Crystal & Symmetry & Case & Method & Distance from nitrogen to the furthest atom in its first coordination sphere [Å] & Strain perpendicular to the (001) plane [%] \\
\hline
SnGe2N4 & Imma & -2% biaxial strain in the (001) plane & PBEsol & 2.156 & 1.692 \\